{"formula": "S/Mo(100) at a coverage of 5.1 atoms/nm²", "case": "recoil ejection of Mo from the surface, single MD trajectory, 7.681 eV outward normal recoil of Mo (9 Mo-Mo, 2 Mo-S surface bonds, depth 1.06 Å below the top atom), cell area 0.79 nm², 0 K", "xc": "r2SCAN molecular dynamics", "force pulling the Mo atom back toward the surface at 149.39 fs [eV/Å]": 0.90, "force pulling the Mo atom back toward the surface at 196.1 fs [eV/Å]": 0.31, "force pulling the Mo atom back toward the surface at 251.31 fs [eV/Å]": 0.14}
{"formula": "zincblende Si₀.₅Ge₀.₅", "case": "complex of the Si vacancy and P incorporated on the Si sublattice (VSi–PSi), ordered-alloy cell, N↑ − N↓ equivalent to 1 μB with defect charge 0 and 2 μB with defect charge -1", "xc": "DD-r2SCAN", "remark": "the spin is unsure; the same atoms are lower as another defect; such values missed their lab check", "reorganisation energy λ for q = 0, starting at the q = -1 equilibrium geometry [eV]": 0.11, "mean number of phonons emitted (Huang–Rhys factor) on relaxing in charge state 0 from the charge -1 geometry": 8.4, "effective mode energy in charge state 0, one-dimensional 0/-1 configuration coordinate [meV]": 13, "reorganisation energy λ for q = -1, starting at the q = 0 equilibrium geometry [eV]": 0.13, "mean number of phonons emitted (Huang–Rhys factor) on relaxing in charge state -1 from the charge 0 geometry": 9.2, "effective mode energy in charge state -1, one-dimensional 0/-1 configuration coordinate [meV]": 14}
{"formula": "am-HfO₂ with a surface OH concentration of 6.7 per nm²", "case": "C atom (bonded to 3 H and N; one of 6 alike) of intact adsorbed Al(NMe2)3, adsorbate coverage of 0.84 per nm²", "xc": "r2SCAN+rVV10", "remark": "one small patch, and a learned potential made the glass; at best metastable, as a reacted form is lower", "shortest C–H bond length [Å]": 1.09, "longest C–H bond length [Å]": 1.10, "d(C–N) [Å]": 1.49, "vertical distance above the highest heavy atom of the adsorbate-free surface [Å]": 0.0}
{"formula": "(101) surface of α-cristobalite SiO₂ with 4.9 Q³ silanols/nm²", "case": "band of the rock of CH2 bonded to C and N (mixed with the rock of CH3 bonded to C; 2 modes per cell) at the reacting site after the step O-H* + SiMe3(NEt2) → O-SiMe2(NEt2)* + CH4, lateral cell size 1.6 nm²", "xc": "rev-vdW-DF2", "remark": "not checked against measurements; the product may have lower forms", "IR band intensity per simulation cell (electric field along the surface normal) [km/mol]": 1.4}
{"formula": "monoclinic zirconium dioxide", "case": "complex of interstitial H and Al incorporated on the Zr sublattice (Hᵢ–Al(Zr)), charge -1, spin 1/2, about C1 symmetry, nucleus: Zr with 7 O at 2.08 to 2.41 Å, with the most spin", "xc": "DD-PBE0 on HSE06 geometries", "remark": "this charge is never the stable one", "Voronoi atomic spin population ρ [electrons]": 0.343}
{"formula": "ZrSiO₄ (zirconium silicate)", "sg": "I4₁/amd, #141", "case": "F incorporated on the O sublattice (FO), charge 0, spin 1/2, about Cs symmetry, nucleus: Si with 4 O at 1.62 to 1.63 Å, 3.54 Å from the atom with the most spin", "xc": "DD-PBE0 on HSE06 geometries", "remark": "this charge is never the stable one", "Voronoi atomic spin population ρ [electrons]": 0.002}
{"formula": "Os (osmium)", "sg": "P6₃/mmc, #194", "case": "vacancy-mediated Sn diffusion, Os-site substitutional–vacancy pair, vacancy also on the Os site", "xc": "RPBE on r2SCAN geometries", "remark": "the same calculation in r2SCAN missed its lab check on differences between solutes", "E_a for diffusion, equilibrium c_v [eV]": 5.42, "E_a for diffusion at constant c_v [eV]": 2.35}
{"formula": "amorphous indium gallium oxide with an atomic In:Ga ratio of 1:5", "case": "O atom (bonded to 1 In and 2 Ga at 1.84 to 2.09 Å), sample 6, generated by quenching, no defect introduced", "xc": "r2SCAN with semicore states", "remark": "such values missed their lab check; a learned potential made the glass", "¹⁷O NMR quadrupolar coupling parameter C_Q [MHz]": 5.84}
{"formula": "diamond cubic silicon", "case": "complex of a substitutional Te dopant and a substitutional C dopant (TeSi–CSi), charge +1, spin 1/2, about C3v symmetry, nucleus: Si with 4 Si at 2.35 to 2.36 Å, 8.29 Å from the atom with the most spin, mean of 3 alike", "xc": "DD-PBE0 on HSE06 geometries", "remark": "sensitive to the k-mesh; the isotropic part lacks core polarization", "A_iso(²⁹Si) [MHz]": -5.23, "axial component b of the ²⁹Si hyperfine tensor (A∥ = a + 2b) [MHz]": -0.37}
{"formula": "bare hexagonal La2O3(0001)", "case": "intact adsorbed iPrOH, coverage 0.83 per nm²", "xc": "r2SCAN on r2SCAN+rVV10 geometries", "change in the vacuum energy level from the adsorbate-free to the adsorbate-covered surface [eV]": -0.04}
{"formula": "zincblende silicon carbide", "case": "Mg incorporated on the Si sublattice (MgSi), 3C polytype, charge 0, spin 1, about C3v symmetry, nucleus: Si with 4 C at 1.84 to 1.89 Å, 1.84 Å from the atom with the most spin, mean of 3 alike", "xc": "HSE06", "remark": "the isotropic part lacks core polarization", "eigenvalue of A(²⁹Si) closest to zero [MHz]": 11.5, "²⁹Si A-tensor principal component of second-largest magnitude [MHz]": 11.6, "²⁹Si HF tensor principal value A_ii (largest in magnitude) [MHz]": 12.1}
{"formula": "pristine β-Si₃N₄(101̄0)", "case": "surface Si atom (bonded to 3 N, and to Ru of the adsorbate; 0.5 Å above the adsorbate-free surface's top heavy atom) beside intact adsorbed RuCp2, adsorbate coverage of 0.76 per nm²", "xc": "PBEsol ΔSCF on r2SCAN+rVV10 geometries", "remark": "its lab check passed, but had no case like this", "BE(Si 2p3/2) relative to E_vac of the surface prior to adsorption (single-line experimental calibration) [eV]": 107.40, "Si 2p3/2 BE shift from the substrate signal [eV]": 0.13}
{"formula": "outward diffusion of H at the Al-terminated γ-TiAl(110) surface", "case": "indices of the four-atom cell, 1.5 H atoms/nm², from its most stable site 2.15 to 5 Å deep to that up to 2.15 Å deep", "xc": "r2SCAN+rVV10 on rescaled rev-vdW-DF2 geometries", "remark": "not checked against measurements; the slab may have a lower magnetic state", "energy barrier for the entire pathway, neglecting zero-point vibrational energy [eV]": 0.61}
{"formula": "gaseous HfMeCl3", "case": "name: trichloro(methyl)hafnium", "xc": "binary-encounter-Bethe (BEB) theory on G0W0 levels//ωB97X-D3(BJ)", "remark": "not checked against measurements", "12 eV total electron ionisation (EI) cross-section [Å²]": 0.124, "15 eV total electron ionisation (EI) cross-section [Å²]": 2.26, "20 eV total electron ionisation (EI) cross-section [Å²]": 6.73, "30 eV total electron ionisation (EI) cross-section [Å²]": 12.4, "50 eV total electron ionisation (EI) cross-section [Å²]": 16.7, "70 eV total electron ionisation (EI) cross-section [Å²]": 17.4}
{"formula": "the reaction Rh(acac)(cod)* → Rh(cyclo[CH2CH2CHCHCH2CHCHCH])(acac)* + H* on Rh(211) precovered with 7.9 O per nm²", "case": "1.78 nm² cell, acac: acetylacetonate, cod: 1,5-cyclooctadiene", "xc": "harmonic transition-state theory on optB88-vdW//rev-vdW-DF2", "remark": "the same calculation in rev-vdW-DF2 missed its lab check on clean surfaces' barriers; the barrier may be too high, as the path starts above the reactants' lowest state; the surface itself rearranges; any barrier to entering the layer is left out; may be too fast, as any rise to the separated fragments isn't counted", "log₁₀ of the reaction probability per gas-surface collision at 300 °C, without blocking by the layer": 0.0}
{"formula": "zincblende gallium phosphide", "case": "As incorporated on the Ga sublattice (AsGa), charge -1, spin 1/2, about C3v symmetry, nucleus: P with 3 Ga at 2.32 Å, 3.17 Å from the atom with the most spin", "xc": "DD-PBE0 on HSE06 geometries", "remark": "a mean over unlike nuclei or directions", "Voronoi atomic spin population ρ [electrons]": 0.035}
{"formula": "bond scission of adsorbed HCHO that gives CH₂* and O* on iridium (100)", "xc": "rev-vdW-DF2", "breaking C-O bond distance at the TS [Å]": 2.10, "ν_imag of the transition state (magnitude, slab frozen) [cm-1]": 328, "q_Bader(ads) at the TS [e]": -0.70, "E_ZPE(TS) − E_ZPE(IS) [eV]": 0.00}
{"formula": "surface AlH(CH₃)₂ splitting into AlH(CH₃) and CH₃, all adsorbed, on Al/Co-terminated CoAl(110) precovered with 6.6 CH₃ per nm²", "case": "simulation cell of 0.91 nm² in the surface plane", "xc": "harmonic transition-state theory on r2SCAN+rVV10//rev-vdW-DF2", "remark": "the same calculation in rev-vdW-DF2 missed its lab check on clean surfaces' barriers; the layer rearranges into a higher form than its reference, and a lower one may exist; the saddle has no imaginary mode on a rigid slab; the energy of spin polarization is rev-vdW-DF2's; the slab's lower magnetic state isn't used", "log10 of the forward rate constant in s⁻¹ at 200 °C": 0.1, "log10 of the forward rate constant in s⁻¹ at 300 °C": 2.2, "log10 of the forward rate constant in s⁻¹ at 400 °C": 3.7, "300 °C reverse rate constant per site at unit coverages, log10(k/s⁻¹)": 5.2}
{"formula": "aqueous complexation reaction [Sn(H₂O)₅]2+ + C₂H₈N₂ = [Sn(C₂H₉N₂)(OH)(H₂O)₃]2+ + H₂O", "case": "ligand, in any protonation state: ethylenediamine", "xc": "LC-ωPBE-D3(BJ)/SMD//B3LYP-D4 with no outer waters", "remark": "the same calculation in ωB97M-V/SMD missed its lab check; the method's mean absolute error on like measurements is 10.4 log units", "log10 of the complex formation constant at 25 °C": 13.5}
{"formula": "interstitial O near the HfSiO₄/Si(001) interface", "case": "0.8 Å into the Si from interface 2, the lower (001) face of Si against HfSiO4, bonded to 2 Si at charge 0, bonded to 1 Hf + 1 Si at charge -2", "xc": "TASK", "remark": "one site in one model; one charge is only metastable; its depth differs with its charge; the same calculation in HSE06 missed its lab check", "ε(0/-1) − E_VBM, Si [eV]": 2.22}
{"formula": "a shorted capacitor of polar (Pca21) Hf0.5Zr0.5O2 (001) between Si-ended CoSi2(001) electrodes", "case": "8 cation planes thick, ordered alloy, fluorite-type CoSi2 strained to fit the film, abrupt single-domain model, polarization counted from cubic fluorite, with 1/2 H added for each outermost cation at its top interface, polarized toward the top interface", "xc": "PBEsol with a finer k-mesh on r2SCAN+rVV10 geometries", "remark": "not checked against measurements; the electrode is strained by up to 5.1%; includes any change in the interface's reconstruction", "hydrogenation energy of the interface relative to the stoichiometric one, referenced to H₂ at 0 K, uncorrected [eV per H added]": 0.36}
{"formula": "adsorbed AlHI₂ on Al-terminated NiAl(100)", "xc": "rev-vdW-DF2", "ΔZPVE on adsorption [eV]": 0.01, "net Bader charge of the adsorbate [e]": -1.19, "adsorption-induced work function shift Δφ for a surface area of 1.0 nm² per adsorbate [eV]": 0.25, "ω_max of the adsorbate (harmonic) [cm-1]": 1848}
{"formula": "Fe adatom on Ag(100)", "xc": "r2SCAN+rVV10", "remark": "this method missed its lab check on barriers", "hopping diffusion barrier E_hop along the lowest-barrier direction [eV]": 0.609, "exchange diffusion barrier with a surface atom [eV]": 0.443}
{"formula": "cyclo[CH(SiCl₂)CHCHCHCH]* + * → cyclo[CH(SiCl)CHCHCHCH]* + Cl* on Si/Ti-terminated TiSi₂(131) in the C54 structure, Miller indices referred to axes with a < b < c", "xc": "optB88-vdW//rev-vdW-DF2", "remark": "the same calculation in rev-vdW-DF2 missed its lab check; the saddle has no imaginary mode on a rigid slab; the barrier may be too low, as DFT didn't follow the whole path", "forward barrier E_a,fwd, referenced to the adsorbed reactant [eV]": 0.12}
{"formula": "adsorbate-free W(110)", "case": "Al atom (bonded to O and 2 C, and to 2 W of the surface) of intact adsorbed AlMe2(OiPr), adsorbate coverage of 0.88 per nm²", "xc": "r2SCAN on r2SCAN+rVV10 geometries", "remark": "at best metastable, as a reacted form is lower", "Bader charge on Al in the ground state [e]": 2.18, "Bader charge on Al in the core-hole state, including the charge of the hole [e]": 1.57, "screening electrons gained by the adsorbate with the core hole (Bader count, which overstates charge transfer)": 1.34}
{"formula": "pristine NiSi(010) in the Pnma setting with b as the smallest lattice parameter", "case": "N atom (bonded to 2 C and Hf, and to Ni of the surface) of intact adsorbed Hf(NEtMe)4, adsorbate coverage of 0.44 per nm²", "xc": "PBEsol ΔSCF on r2SCAN+rVV10 geometries", "remark": "its lab check passed, but had no case like this; the thin slab distorts; the surface is metastable, as it has a lower form", "E_B(N 1s) (E_F = 0, calibrated to one experimental line) [eV]": 398.89}
{"formula": "slab model of the orthorhombic Pca21 Hf₀.₅Zr₀.₅O₂ (100) surface (free-standing, 6 cation layers)", "case": "c is the polar axis, cation planes alternate between Hf and Zr, top and bottom surfaces each carry 1 excess O as peroxide per cell (26 Å²)", "xc": "r2SCAN+rVV10", "remark": "not checked against measurements; the bare film is only metastable", "oxygen adsorption energy E_ads per adatom in the peroxo configuration, with respect to the clean film and O₂ (exothermic if negative) [eV]": -0.054, "change in ionization potential relative to the bare film (from the bulk VBM, averaged over both surfaces) [eV]": -0.14}
{"formula": "ordered GeSe₀.₂₅S₀.₇₅", "sg": "P1̄, #2", "case": "Si incorporated on the Se sublattice (SiSe), ordered alloy", "xc": "DD-RSH-CAM", "remark": "a further charge may be stable", "lowest charge state that is stable [e]": -2}
{"formula": "a-In–Ga–Zn–O with cation ratio In:Ga:Zn = 1:2:1", "case": "O atom (bonded to 2 Ga and 1 Zn; 3.52 Å from the defect) at interstitial H (charge +1; as a hydroxyl; nearest metals Ga at 2.3 Å, Ga at 2.4 Å, In at 2.8 Å, Ga at 2.9 Å and In at 3.0 Å)", "xc": "r²SCAN", "remark": "not checked against measurements; a learned potential made the glass; includes a lasting rearrangement of the glass; without the cell's charged background, about 0.2 eV higher per unit of positive charge; with the core hole its sign may differ", "initial-state ΔBE(O 1s) vs. the O mean in the defect-free film [eV]": -0.15, "initial-state chemical shift of the O 1s XPS binding energy from the same atom's defect-free value [eV]": 0.19}
{"formula": "bixbyite In2O3", "sg": "Ia-3", "case": "Mo on In's site next to Si on In's site, charge +2, spin 1, on the In site with 6 O at a mean 2.19 Å and the In site with 6 O at a mean 2.19 Å, about C1 symmetry, nucleus: In with 6 O at 2.13 to 2.29 Å, 3.34 Å from the atom with the most spin", "xc": "DD-PBE0 on HSE06 geometries", "remark": "the isotropic part lacks core polarization", "A_iso(¹¹⁵In) [MHz]": 118, "¹¹⁵In anisotropic HF coupling A_aniso (A∥ = A_iso + 2A_aniso) [MHz]": 2.34}
{"formula": "a-In–Ga–Zn–O with cation ratio In:Ga:Zn = 3:2:1", "case": "O atom (bonded to 2 In, 1 Ga and 1 Zn; 2.86 Å from the defect) at an O vacancy (charge +2; the missing O was bonded to 2 In, 1 Ga and 1 Zn; nearest metals In at 2.4 Å, In at 2.5 Å, Ga at 2.6 Å, Zn at 2.9 Å and Zn at 3.0 Å)", "xc": "LAK on r2SCAN geometries", "remark": "such values missed their lab check; a learned potential made the glass", "¹⁷O NMR quadrupolar coupling parameter C_Q [MHz]": -2.09}
{"formula": "rhombohedral LAO", "sg": "R3̄c, #167", "case": "Sr incorporated on the La sublattice (SrLa), total magnetization (μB): 2 for q = +1, 1 for q = 0", "xc": "DD-r2SCAN", "remark": "such values missed their lab check", "effective mode energy in charge state +1, one-dimensional +1/0 configuration coordinate [meV]": 27, "reorganisation energy λ for q = 0, starting at the q = +1 equilibrium geometry [eV]": 1.14, "mean number of phonons emitted (Huang–Rhys factor) on relaxing in charge state 0 from the charge +1 geometry": 30, "effective mode energy in charge state 0, one-dimensional +1/0 configuration coordinate [meV]": 32, "emission FWHM at 0 K for electron capture in charge state +1 [eV]": 0.55}